Relaxed structures from a DFT study of Mg on Si's site at the C core of the basal 30° Shockley partial in SiC (P63mc)

They can include metastable forms and reference structures, such as a clean host or a free molecule. Learned potentials proposed many of the starting structures, and made any amorphous part.

The defect in the dipole's cell (C448MgSi447, charge -1, net moment 1 μB), relaxed in r2SCAN:
896
Lattice="19.1785 -20.1684 -0.681 18.2296 20.1684 0.7312 0 0 12.3107" pbc="T T T"
Si 11.854 0.223 0.043
Si 20.817 -2.199 0.127
C 15.391 -0.339 0.071
C 17.269 -17.957 0.193
Si 20.833 -17.331 0.198
C 20.899 -5.354 0.24
Si 19.106 -4.73 0.226
C 19.055 -2.836 0.152
C 24.434 -2.799 0.181
Si 15.489 -2.226 0.191
Si 26.209 -2.136 0.194
C 15.551 -15.436 0.286
C 20.884 -15.44 0.25
Si 19.112 -14.809 0.261
C 19.14 -12.914 0.292
C 24.499 -12.923 0.314
Si 15.585 -12.291 0.326
Si 20.924 -12.288 0.292
C 15.594 -10.409 0.327
C 20.932 -10.398 0.302
Si 17.371 -9.775 0.303
Si 22.714 -9.76 0.323
C 17.366 -7.885 0.284
C 22.707 -7.859 0.316
Si 15.587 -7.268 0.3
Si 20.919 -7.243 0.282
C 15.571 -5.39 0.273
Si 13.79 -4.774 0.324
Si 24.474 -4.694 0.276
C 13.756 -2.902 0.299
C 13.805 -12.907 0.366
C 10.256 -10.395 0.432
C 26.287 -10.399 0.382
Si 12.037 -9.779 0.379
Si 28.07 -9.765 0.448
C 12.034 -7.901 0.361
Si 10.253 -7.294 0.429
Si 26.285 -7.208 0.39
C 10.248 -5.429 0.443
C 26.282 -5.296 0.357
Si 10.253 -2.358 0.402
C 28.067 -7.851 0.475
Si 8.478 -4.793 0.513
Si 29.896 -4.697 0.542
C 31.674 -5.348 0.596
C 8.479 -2.918 0.562
C 29.941 -2.8 0.603
C 3.22 -2.844 0.674
Si 4.998 -2.219 0.664
Si 31.755 -2.191 0.69
Si 8.641 0.245 0.653
C 5.063 -0.324 0.766
C 31.88 -0.296 0.838
Si 3.319 0.315 0.787
Si 35.421 0.321 0.84
Si 30.142 0.344 0.91
C 3.421 2.206 0.877
Si 7.047 2.792 0.942
C 8.838 2.118 0.994
C 30.202 2.242 1.025
Si 33.739 2.845 0.962
C 7.086 4.69 0.995
Si 5.302 5.342 0.965
Si 7.111 7.864 1.038
Si 28.479 2.971 1.141
Si 10.696 5.296 1.113
Si 32.016 5.373 1.07
C 10.688 7.215 1.119
C 12.492 4.678 1.241
C 28.489 4.826 1.163
Si 26.708 5.419 1.24
C 26.707 7.296 1.233
Si 12.472 7.854 1.198
Si 28.487 7.902 1.175
C 12.463 9.758 1.211
Si 24.926 10.398 1.232
C 24.929 12.278 1.232
Si 12.473 12.925 1.246
C 24.998 2.253 1.313
Si 12.512 2.771 1.323
C 17.862 4.724 1.348
C 23.181 4.753 1.319
Si 16.071 5.342 1.312
Si 21.401 5.371 1.337
C 16.051 7.243 1.274
C 21.383 7.264 1.306
Si 17.825 7.873 1.298
Si 23.152 7.896 1.284
C 17.817 9.765 1.29
C 23.149 9.776 1.268
Si 14.248 10.39 1.258
Si 19.596 10.398 1.292
C 14.254 12.293 1.281
C 19.604 12.293 1.303
Si 17.828 12.915 1.31
Si 23.16 12.909 1.276
C 17.854 14.806 1.342
C 23.175 14.792 1.31
Si 16.083 15.439 1.34
Si 21.412 15.432 1.344
Si 25.073 0.353 1.433
C 14.331 2.18 1.404
C 19.703 2.215 1.419
Si 17.909 2.832 1.412
Si 23.221 2.864 1.367
C 16.134 17.335 1.402
Si 17.924 17.964 1.421
C 23.344 -0.297 1.52
Si 19.805 0.319 1.525
C 18.002 19.86 1.5
C 18.062 -0.324 1.56
Si 14.441 0.285 1.581
C 19.929 -17.958 1.723
Si 18.166 -17.329 1.741
C 16.402 -2.854 1.728
C 21.733 -2.823 1.689
Si 18.152 -2.212 1.679
Si 23.501 -2.18 1.685
C 12.652 -0.365 1.697
C 18.213 -15.44 1.794
Si 16.445 -14.807 1.825
Si 21.791 -14.813 1.798
C 21.817 -12.914 1.828
Si 18.251 -12.291 1.835
C 18.261 -10.404 1.84
Si 20.039 -9.768 1.838
C 14.698 -7.89 1.849
C 20.033 -7.873 1.824
Si 18.25 -7.255 1.816
C 18.23 -5.369 1.779
C 23.584 -5.333 1.817
Si 16.445 -4.743 1.792
Si 21.783 -4.717 1.772
C 27.208 -2.719 1.814
Si 12.836 -2.246 1.817
C 16.47 -12.915 1.856
Si 12.923 -12.278 1.916
Si 23.606 -12.291 1.85
C 12.928 -10.404 1.91
C 23.609 -10.394 1.868
Si 14.704 -9.776 1.869
Si 25.394 -9.757 1.912
C 25.388 -7.845 1.918
Si 12.915 -7.277 1.89
Si 23.598 -7.228 1.859
C 12.898 -5.4 1.878
Si 27.192 -4.652 1.902
Si 9.364 -9.778 1.981
C 9.361 -7.906 1.974
Si 7.59 -7.279 2.033
Si 28.966 -7.221 2.031
C 28.977 -5.315 2.05
Si 11.121 -4.776 1.966
C 11.078 -2.863 1.992
C 7.597 -5.406 2.061
Si 5.84 -4.75 2.117
Si 7.662 -2.261 2.142
Si 29.052 -2.158 2.143
Si 32.583 -4.721 2.159
C 5.872 -2.857 2.179
C 32.634 -2.824 2.228
Si 2.349 -2.207 2.224
C 7.8 -0.369 2.234
Si 34.433 -2.201 2.268
C 2.416 -0.312 2.304
Si 0.666 0.32 2.322
Si 6.015 0.29 2.297
Si 27.635 0.55 2.346
C 34.521 -0.306 2.368
Si 32.763 0.329 2.403
C 6.119 2.179 2.449
Si 4.341 2.823 2.433
C 29.274 -0.292 2.455
C 32.845 2.219 2.497
C 4.391 4.716 2.488
Si 9.781 2.727 2.617
Si 31.092 2.861 2.566
C 9.788 4.649 2.62
C 31.124 4.749 2.615
Si 8.001 5.312 2.558
C 8.006 7.226 2.582
Si 9.793 7.852 2.648
C 27.619 2.369 2.704
Si 29.369 5.417 2.695
C 13.373 7.232 2.75
C 29.376 7.293 2.706
C 9.786 9.76 2.676
Si 11.569 10.396 2.741
Si 25.85 2.917 2.823
C 25.826 4.79 2.797
Si 13.39 5.324 2.782
Si 24.051 5.396 2.842
C 18.72 7.254 2.844
C 24.041 7.281 2.82
Si 15.152 7.863 2.801
Si 20.491 7.883 2.843
Si 25.816 7.902 2.779
C 15.143 9.76 2.802
C 20.486 9.77 2.83
C 25.814 9.775 2.763
Si 16.925 10.393 2.826
Si 22.262 10.402 2.812
C 11.569 12.305 2.769
C 16.933 12.292 2.843
C 22.269 12.291 2.817
Si 15.153 12.916 2.83
Si 20.496 12.915 2.843
C 11.603 2.133 2.875
C 22.356 2.23 2.925
Si 15.232 2.817 2.93
Si 20.573 2.846 2.944
C 15.188 4.711 2.852
C 20.526 4.736 2.887
Si 18.741 5.358 2.88
C 15.18 14.809 2.863
C 20.518 14.802 2.876
Si 18.751 15.436 2.892
C 26.055 -0.246 2.987
Si 22.447 0.335 3.04
C 17.036 2.203 2.962
C 18.796 17.331 2.951
C 15.41 -0.341 3.11
C 20.705 -0.312 3.082
Si 17.151 0.306 3.073
C 19.057 -2.836 3.232
Si 20.817 -2.199 3.207
C 17.269 -17.957 3.271
Si 20.835 -17.332 3.274
C 20.885 -15.441 3.327
Si 19.112 -14.809 3.338
C 15.568 -5.385 3.347
C 20.9 -5.354 3.319
Si 19.107 -4.73 3.305
C 13.752 -2.88 3.337
C 24.45 -2.786 3.258
Si 15.497 -2.228 3.252
Si 26.236 -2.116 3.278
Si 11.795 0.248 3.279
C 15.552 -15.436 3.363
C 13.806 -12.907 3.444
C 19.14 -12.915 3.369
C 24.498 -12.92 3.391
Si 15.585 -12.291 3.403
Si 20.925 -12.289 3.369
C 15.594 -10.409 3.402
C 20.932 -10.398 3.379
Si 17.37 -9.774 3.38
Si 22.714 -9.761 3.4
C 12.033 -7.903 3.44
C 17.365 -7.884 3.361
C 22.707 -7.861 3.394
Si 15.585 -7.265 3.377
Si 20.919 -7.244 3.361
C 26.284 -5.296 3.432
Si 13.788 -4.765 3.39
Si 24.48 -4.688 3.353
C 10.256 -10.394 3.511
C 26.287 -10.399 3.459
Si 12.037 -9.78 3.456
Si 28.07 -9.764 3.524
Si 10.254 -7.292 3.498
Si 26.286 -7.208 3.466
C 10.249 -5.425 3.511
C 28.067 -7.851 3.551
Si 8.48 -4.792 3.6
Si 29.895 -4.698 3.625
Si 10.236 -2.321 3.624
C 31.674 -5.348 3.674
C 8.477 -2.92 3.667
C 3.221 -2.843 3.747
C 29.937 -2.801 3.693
Si 5.001 -2.219 3.735
Si 31.749 -2.187 3.775
C 5.077 -0.324 3.811
Si 3.328 0.314 3.845
C 31.86 -0.293 3.934
Si 8.594 0.264 3.862
Si 35.423 0.321 3.919
Si 30.102 0.352 4.005
C 3.424 2.204 3.952
Si 7.037 2.806 4.025
Si 33.739 2.845 4.04
Si 5.299 5.346 4.043
C 8.809 2.141 4.084
C 30.204 2.24 4.11
C 7.08 4.7 4.074
Si 32.017 5.373 4.148
Si 7.111 7.864 4.116
C 10.218 -0.507 4.162
Si 28.473 2.927 4.228
C 28.485 4.802 4.245
Si 10.7 5.3 4.189
C 10.689 7.218 4.195
C 12.502 4.693 4.312
Si 26.71 5.414 4.318
C 26.708 7.293 4.311
Si 12.473 7.856 4.273
Si 28.486 7.904 4.253
C 12.464 9.759 4.287
C 23.149 9.776 4.346
Si 14.248 10.391 4.335
Si 24.926 10.399 4.31
C 24.929 12.28 4.31
Si 12.473 12.925 4.324
C 24.997 2.262 4.387
Si 12.535 2.795 4.405
Si 23.221 2.865 4.443
C 17.863 4.725 4.425
C 23.18 4.754 4.396
Si 16.072 5.346 4.392
Si 21.4 5.372 4.415
C 16.051 7.246 4.352
C 21.382 7.265 4.384
Si 17.825 7.874 4.376
Si 23.151 7.896 4.361
C 17.818 9.765 4.368
Si 19.596 10.398 4.37
C 14.254 12.293 4.358
C 19.604 12.293 4.381
Si 17.829 12.915 4.388
Si 23.16 12.909 4.353
C 17.854 14.805 4.421
C 23.176 14.792 4.385
Si 16.083 15.439 4.418
Si 21.412 15.432 4.42
Si 25.112 0.37 4.495
C 14.358 2.19 4.474
C 19.705 2.215 4.498
Si 17.911 2.833 4.493
C 16.134 17.334 4.48
Si 17.924 17.964 4.5
C 18.057 -0.322 4.636
C 23.364 -0.288 4.582
Si 14.544 0.291 4.639
Si 19.802 0.319 4.602
C 18.003 19.859 4.58
C 12.854 -0.37 4.699
C 19.933 -17.96 4.801
Si 18.167 -17.33 4.818
Si 21.785 -4.715 4.849
C 16.395 -2.85 4.802
C 21.737 -2.819 4.765
Si 18.148 -2.21 4.756
Si 23.506 -2.172 4.758
C 18.214 -15.441 4.872
Si 16.446 -14.807 4.903
Si 21.788 -14.81 4.876
C 16.47 -12.915 4.934
C 21.815 -12.912 4.906
Si 18.251 -12.291 4.913
Si 23.605 -12.291 4.928
C 18.26 -10.404 4.918
C 23.609 -10.393 4.945
Si 14.708 -9.78 4.946
Si 20.039 -9.768 4.916
C 14.707 -7.9 4.926
C 20.032 -7.873 4.901
Si 18.248 -7.254 4.894
Si 23.598 -7.228 4.935
C 12.93 -5.43 4.948
C 18.228 -5.368 4.856
C 23.585 -5.333 4.891
Si 16.441 -4.741 4.869
C 27.199 -2.729 4.895
Si 12.888 -2.26 4.884
Si 12.924 -12.277 4.993
C 12.929 -10.401 4.988
Si 25.393 -9.755 4.988
C 25.389 -7.843 4.995
Si 12.931 -7.291 4.965
Si 11.161 -4.836 5.034
Si 27.189 -4.655 4.98
C 11.176 -3.007 5.046
Si 9.366 -9.772 5.06
C 9.366 -7.893 5.052
Si 7.59 -7.277 5.112
Si 28.965 -7.223 5.109
C 7.593 -5.405 5.141
C 28.974 -5.318 5.128
Si 5.833 -4.753 5.195
Si 32.584 -4.722 5.236
Si 7.61 -2.246 5.22
Si 29.023 -2.147 5.222
C 5.848 -2.867 5.257
C 32.638 -2.827 5.304
Si 2.358 -2.207 5.303
Si 34.435 -2.201 5.345
C 7.62 -0.353 5.322
C 2.439 -0.312 5.381
C 34.527 -0.306 5.443
Si 0.676 0.318 5.4
Si 5.934 0.308 5.383
C 29.162 -0.262 5.516
Si 32.774 0.331 5.472
C 6.098 2.194 5.528
Si 4.333 2.834 5.512
C 32.848 2.22 5.574
Si 31.096 2.863 5.641
C 4.384 4.724 5.565
Si 8.003 5.315 5.635
Si 9.809 2.742 5.682
C 9.795 4.661 5.695
C 31.126 4.75 5.692
C 8.006 7.23 5.661
Si 9.792 7.856 5.725
C 27.59 2.372 5.778
Si 29.37 5.419 5.764
C 13.375 7.243 5.824
C 29.377 7.294 5.78
C 9.786 9.763 5.752
C 25.816 9.778 5.841
Si 11.569 10.396 5.818
C 11.57 12.304 5.847
C 10.26 -0.503 5.903
C 11.642 2.157 5.924
Si 25.835 2.928 5.898
C 15.188 4.717 5.931
C 25.82 4.797 5.877
Si 13.392 5.34 5.861
Si 24.048 5.4 5.92
C 18.719 7.255 5.922
C 24.041 7.284 5.898
Si 15.153 7.867 5.879
Si 20.491 7.883 5.921
Si 25.816 7.903 5.856
C 15.145 9.763 5.88
C 20.486 9.771 5.908
Si 16.925 10.394 5.904
Si 22.262 10.403 5.89
C 16.933 12.292 5.921
C 22.269 12.292 5.895
Si 15.154 12.915 5.907
Si 20.497 12.916 5.921
C 15.18 14.808 5.94
C 25.948 -0.283 6.044
C 17.037 2.207 6.043
C 22.359 2.23 6.003
Si 15.228 2.822 6.016
Si 20.574 2.846 6.023
C 20.526 4.735 5.965
Si 18.741 5.358 5.959
C 20.52 14.803 5.955
Si 18.753 15.437 5.97
C 18.8 17.332 6.029
Si 22.456 0.336 6.109
Si 27.59 0.554 6.141
C 15.434 -0.331 6.202
C 20.709 -0.311 6.159
Si 11.916 0.254 6.175
Si 17.159 0.31 6.163
C 17.269 -17.957 6.349
C 19.056 -2.835 6.309
C 24.433 -2.798 6.337
Si 15.499 -2.219 6.337
Si 20.817 -2.198 6.284
Si 26.208 -2.136 6.35
Si 20.835 -17.332 6.353
C 15.551 -15.436 6.442
C 20.886 -15.441 6.405
Si 19.113 -14.809 6.416
C 19.14 -12.914 6.447
Si 20.925 -12.289 6.447
C 17.366 -7.884 6.439
Si 20.919 -7.243 6.438
C 15.571 -5.387 6.426
C 20.899 -5.353 6.395
Si 19.106 -4.728 6.382
Si 24.474 -4.694 6.431
C 13.762 -2.891 6.42
C 13.805 -12.907 6.522
C 24.497 -12.921 6.468
Si 15.585 -12.29 6.482
Si 26.286 -12.298 6.511
C 15.593 -10.407 6.482
C 20.932 -10.398 6.457
C 26.286 -10.394 6.535
Si 12.037 -9.776 6.535
Si 17.37 -9.774 6.458
Si 22.714 -9.76 6.477
C 12.034 -7.897 6.517
C 22.707 -7.859 6.471
Si 15.586 -7.265 6.455
Si 26.285 -7.208 6.545
C 26.282 -5.296 6.512
Si 13.792 -4.762 6.465
Si 10.264 -2.299 6.516
C 10.257 -10.394 6.588
Si 28.07 -9.763 6.602
C 28.067 -7.85 6.63
Si 10.257 -7.282 6.584
C 10.255 -5.409 6.595
Si 8.487 -4.779 6.666
Si 29.896 -4.697 6.698
C 8.497 -2.901 6.711
C 31.674 -5.348 6.751
C 3.225 -2.842 6.831
C 29.941 -2.8 6.758
Si 5.007 -2.218 6.82
Si 31.754 -2.191 6.845
Si 8.689 0.265 6.762
C 5.082 -0.324 6.921
Si 3.331 0.314 6.943
C 31.88 -0.297 6.993
Si 35.421 0.321 6.996
C 3.425 2.205 7.032
Si 30.142 0.344 7.066
C 8.842 2.136 7.14
Si 7.054 2.797 7.092
Si 33.739 2.845 7.118
C 7.082 4.697 7.149
Si 5.301 5.343 7.118
C 30.201 2.242 7.181
Si 32.017 5.373 7.226
Si 28.479 2.971 7.297
C 28.489 4.826 7.319
Si 10.694 5.313 7.271
C 10.686 7.229 7.272
Si 28.487 7.903 7.33
C 12.5 4.72 7.38
Si 26.708 5.42 7.396
C 16.049 7.247 7.431
C 26.707 7.296 7.388
Si 12.472 7.857 7.352
Si 23.152 7.896 7.439
C 12.465 9.76 7.366
C 17.818 9.766 7.445
C 23.149 9.776 7.424
Si 14.249 10.391 7.413
Si 19.596 10.398 7.448
Si 24.926 10.399 7.388
C 14.254 12.294 7.436
C 24.929 12.28 7.387
Si 12.473 12.925 7.401
Si 23.16 12.91 7.433
C 24.997 2.253 7.469
Si 12.502 2.815 7.486
Si 23.22 2.864 7.523
C 17.861 4.725 7.505
C 23.18 4.753 7.475
Si 16.069 5.346 7.472
Si 21.4 5.371 7.493
C 21.382 7.264 7.462
Si 17.824 7.874 7.454
C 19.604 12.293 7.458
Si 17.828 12.915 7.465
C 17.854 14.806 7.498
C 23.177 14.794 7.467
Si 16.083 15.439 7.496
Si 21.414 15.433 7.5
Si 25.072 0.353 7.59
C 14.334 2.196 7.552
C 19.704 2.216 7.576
Si 17.91 2.833 7.573
C 16.134 17.335 7.558
Si 17.924 17.964 7.577
C 12.783 -0.392 7.664
C 18.059 -0.322 7.721
C 23.343 -0.297 7.678
Si 14.461 0.289 7.7
Si 19.803 0.32 7.684
C 18.002 19.86 7.656
C 21.732 -2.822 7.846
Si 18.148 -2.209 7.836
Si 23.5 -2.18 7.841
C 19.93 -17.958 7.878
Si 18.166 -17.329 7.896
C 18.214 -15.44 7.95
C 18.229 -5.367 7.934
Si 16.443 -4.74 7.946
Si 21.782 -4.717 7.928
C 16.398 -2.85 7.883
Si 12.857 -2.199 7.943
Si 16.446 -14.806 7.98
Si 21.792 -14.813 7.953
C 16.471 -12.915 8.011
C 21.817 -12.914 7.984
Si 18.252 -12.291 7.991
Si 23.605 -12.29 8.005
C 18.261 -10.404 7.996
C 23.609 -10.392 8.023
Si 14.703 -9.773 8.024
Si 20.039 -9.767 7.993
C 14.696 -7.885 8.004
C 20.033 -7.872 7.979
Si 12.915 -7.265 8.043
Si 18.249 -7.253 7.971
Si 23.598 -7.228 8.015
C 12.898 -5.383 8.025
C 23.583 -5.332 7.972
C 27.208 -2.719 7.969
Si 12.924 -12.277 8.071
C 12.928 -10.402 8.065
Si 9.365 -9.775 8.135
Si 25.393 -9.755 8.067
C 9.363 -7.9 8.126
C 25.388 -7.843 8.073
Si 11.124 -4.743 8.117
Si 27.192 -4.652 8.057
C 11.081 -2.802 8.139
Si 7.592 -7.275 8.186
Si 28.966 -7.221 8.187
C 7.602 -5.4 8.213
C 28.977 -5.315 8.205
Si 5.845 -4.745 8.272
Si 32.583 -4.721 8.315
C 5.888 -2.85 8.334
Si 7.685 -2.251 8.295
Si 29.052 -2.158 8.298
C 32.633 -2.824 8.383
Si 2.352 -2.207 8.379
Si 34.433 -2.201 8.424
C 7.858 -0.358 8.384
Si 6.04 0.294 8.45
C 2.42 -0.312 8.456
C 34.521 -0.305 8.523
Si 0.668 0.32 8.476
Si 27.635 0.55 8.501
C 29.274 -0.292 8.61
Si 32.762 0.329 8.558
C 6.127 2.182 8.602
Si 4.346 2.823 8.587
C 4.392 4.717 8.643
C 32.844 2.219 8.652
Si 31.092 2.861 8.722
Si 7.99 5.335 8.71
C 7.996 7.243 8.737
Si 9.79 2.777 8.76
C 9.758 4.695 8.771
C 31.124 4.749 8.77
Si 9.789 7.857 8.804
C 9.785 9.764 8.831
C 27.619 2.369 8.86
Si 13.385 5.331 8.94
Si 29.369 5.417 8.85
C 13.373 7.239 8.908
C 29.376 7.293 8.861
Si 25.816 7.903 8.934
C 25.815 9.776 8.918
Si 11.569 10.396 8.897
C 11.57 12.305 8.925
C 11.558 2.319 8.979
Si 25.85 2.918 8.978
C 15.183 4.711 9.011
C 20.525 4.736 9.043
C 25.826 4.791 8.952
Si 18.739 5.358 9.037
Si 24.052 5.396 8.998
C 18.719 7.255 9
C 24.042 7.282 8.976
Si 15.151 7.865 8.959
Si 20.49 7.883 8.999
C 15.144 9.762 8.958
C 20.485 9.77 8.985
Si 16.925 10.394 8.982
Si 22.261 10.403 8.967
C 16.933 12.292 8.998
C 22.268 12.291 8.972
Si 15.153 12.916 8.985
Si 20.496 12.915 8.999
C 15.179 14.809 9.018
C 20.519 14.803 9.032
Si 18.752 15.437 9.047
C 26.054 -0.246 9.143
C 17.029 2.204 9.119
C 22.355 2.23 9.081
Si 15.218 2.81 9.086
Si 20.571 2.846 9.102
C 18.797 17.331 9.106
C 20.7 -0.312 9.242
Si 17.133 0.306 9.235
Si 22.444 0.335 9.197
C 15.392 -0.34 9.27
Mg 11.729 0.257 9.328
C 17.269 -17.957 9.426
Si 20.836 -17.332 9.428
C 19.052 -2.835 9.39
C 24.45 -2.786 9.413
Si 15.485 -2.223 9.409
Si 20.813 -2.199 9.364
Si 26.236 -2.116 9.433
C 15.552 -15.436 9.519
C 20.886 -15.441 9.483
Si 19.113 -14.809 9.493
C 19.14 -12.914 9.524
C 24.495 -12.917 9.547
Si 20.925 -12.289 9.524
C 20.932 -10.398 9.535
Si 17.37 -9.774 9.535
C 17.365 -7.883 9.515
C 22.707 -7.861 9.549
Si 15.584 -7.263 9.532
Si 20.919 -7.243 9.516
C 15.567 -5.383 9.502
C 20.898 -5.354 9.474
Si 13.787 -4.756 9.541
Si 19.105 -4.729 9.461
Si 24.48 -4.688 9.508
C 13.744 -2.875 9.49
C 13.806 -12.906 9.599
Si 15.585 -12.29 9.557
Si 26.285 -12.299 9.591
C 15.594 -10.408 9.556
C 26.286 -10.395 9.617
Si 12.037 -9.777 9.61
Si 22.714 -9.761 9.556
C 12.035 -7.898 9.593
Si 10.256 -7.287 9.648
Si 26.286 -7.208 9.622
C 26.284 -5.296 9.588
C 10.257 -10.392 9.665
Si 28.07 -9.763 9.681
C 28.067 -7.85 9.707
C 10.254 -5.418 9.661
C 31.674 -5.348 9.83
Si 8.483 -4.793 9.756
Si 29.895 -4.698 9.78
C 8.48 -2.919 9.826
C 29.937 -2.802 9.848
Si 10.255 -2.337 9.821
C 3.224 -2.842 9.901
Si 5.006 -2.217 9.888
Si 31.749 -2.187 9.93
C 5.084 -0.322 9.959
Si 3.33 0.315 9.996
Si 8.583 0.301 10.046
C 31.86 -0.293 10.089
Si 35.423 0.321 10.073
C 3.426 2.205 10.106
Si 30.102 0.352 10.161
C 8.812 2.165 10.237
Si 7.035 2.816 10.18
Si 33.739 2.845 10.194
C 7.075 4.708 10.229
Si 5.296 5.349 10.199
C 30.204 2.24 10.265
Si 10.694 5.304 10.34
Si 32.018 5.373 10.303
Si 28.473 2.927 10.383
C 28.485 4.802 10.4
C 10.686 7.223 10.351
Si 12.471 7.854 10.432
Si 28.486 7.905 10.408
C 12.464 9.758 10.445
C 24.997 2.262 10.543
Si 12.492 2.789 10.52
C 12.498 4.703 10.478
Si 16.066 5.342 10.548
Si 26.71 5.414 10.473
C 16.049 7.244 10.509
C 21.383 7.265 10.539
C 26.708 7.293 10.466
Si 17.824 7.873 10.532
Si 23.152 7.896 10.516
C 17.817 9.765 10.523
C 23.149 9.776 10.501
Si 14.248 10.39 10.491
Si 19.595 10.398 10.526
Si 24.926 10.4 10.464
C 14.254 12.293 10.514
C 19.604 12.293 10.536
C 24.93 12.281 10.462
Si 12.473 12.924 10.479
Si 17.828 12.915 10.543
Si 23.161 12.911 10.507
C 23.177 14.794 10.538
C 10.067 -0.616 10.6
Si 25.112 0.37 10.65
C 14.324 2.175 10.623
Si 17.904 2.83 10.648
Si 23.221 2.865 10.598
C 17.86 4.723 10.582
C 23.18 4.754 10.551
Si 21.401 5.372 10.57
C 17.854 14.805 10.576
Si 16.083 15.439 10.573
Si 21.414 15.433 10.574
C 16.134 17.334 10.635
C 23.364 -0.288 10.737
C 19.699 2.214 10.655
Si 17.924 17.964 10.654
C 18.003 19.86 10.734
C 18.039 -0.323 10.8
Si 14.473 0.267 10.792
Si 19.791 0.318 10.761
C 21.736 -2.82 10.92
Si 18.14 -2.211 10.914
Si 23.506 -2.173 10.913
C 19.932 -17.959 10.955
Si 18.167 -17.33 10.973
C 18.214 -15.44 11.027
Si 21.787 -14.808 11.032
Si 18.247 -7.254 11.049
C 18.225 -5.367 11.012
C 23.584 -5.333 11.047
Si 16.437 -4.74 11.026
Si 21.785 -4.715 11.004
C 16.385 -2.849 10.963
C 12.839 -0.471 11.006
Si 16.445 -14.807 11.058
C 16.47 -12.914 11.089
C 21.815 -12.911 11.062
Si 12.924 -12.277 11.148
Si 18.251 -12.291 11.068
Si 23.604 -12.29 11.084
C 12.929 -10.401 11.142
C 18.26 -10.404 11.073
C 23.609 -10.393 11.102
Si 14.709 -9.781 11.101
Si 20.039 -9.768 11.071
Si 25.393 -9.755 11.146
C 14.709 -7.902 11.081
C 20.031 -7.873 11.056
Si 12.934 -7.292 11.12
Si 23.598 -7.228 11.091
C 12.935 -5.432 11.107
Si 27.19 -4.656 11.135
C 27.199 -2.729 11.05
Si 12.884 -2.288 11.066
Si 9.366 -9.773 11.213
C 9.366 -7.894 11.203
C 25.388 -7.843 11.151
Si 11.16 -4.857 11.197
C 11.176 -3.041 11.233
Si 7.59 -7.28 11.265
Si 28.965 -7.223 11.265
C 7.591 -5.409 11.293
C 28.974 -5.319 11.284
Si 5.832 -4.754 11.35
Si 32.584 -4.722 11.392
C 5.846 -2.867 11.413
Si 7.607 -2.245 11.378
Si 29.023 -2.147 11.377
C 32.638 -2.827 11.459
Si 2.357 -2.207 11.456
Si 34.435 -2.201 11.5
C 2.437 -0.311 11.532
C 7.593 -0.345 11.495
Si 5.913 0.314 11.542
C 34.528 -0.306 11.598
Si 0.675 0.318 11.553
Si 32.774 0.331 11.627
C 29.163 -0.262 11.671
C 6.094 2.199 11.683
C 32.848 2.22 11.729
Si 4.33 2.838 11.668
C 4.383 4.726 11.722
Si 9.798 2.738 11.84
Si 31.096 2.863 11.796
C 31.126 4.75 11.847
Si 8.002 5.314 11.789
C 8.005 7.228 11.815
C 27.59 2.373 11.933
C 9.792 4.656 11.852
Si 29.37 5.42 11.919
C 29.377 7.294 11.935
Si 9.792 7.853 11.881
C 9.786 9.761 11.91
C 25.82 4.797 12.032
Si 13.386 5.325 12.019
C 13.373 7.234 11.989
Si 15.151 7.864 12.037
Si 25.816 7.903 12.01
C 15.143 9.76 12.035
C 25.816 9.778 11.995
Si 11.569 10.395 11.974
Si 22.262 10.403 12.045
C 11.57 12.304 12.003
C 22.27 12.292 12.049
C 11.619 2.13 12.082
Si 25.836 2.928 12.053
C 15.182 4.705 12.088
C 20.526 4.735 12.12
Si 18.741 5.357 12.113
Si 24.049 5.4 12.075
C 18.72 7.254 12.077
C 24.041 7.284 12.053
Si 20.491 7.883 12.076
C 20.486 9.77 12.063
Si 16.924 10.393 12.06
C 16.933 12.291 12.076
Si 15.154 12.915 12.063
Si 20.497 12.916 12.076
C 15.181 14.808 12.096
C 20.52 14.803 12.109
Si 18.752 15.437 12.125
C 10.192 -0.561 12.168
C 25.949 -0.284 12.199
C 17.024 2.202 12.198
C 22.358 2.23 12.158
Si 15.212 2.806 12.158
Si 20.574 2.845 12.177
C 18.8 17.332 12.183
C 20.708 -0.312 12.312
Si 17.134 0.306 12.326
Si 22.456 0.335 12.263
Si 27.59 0.554 12.296
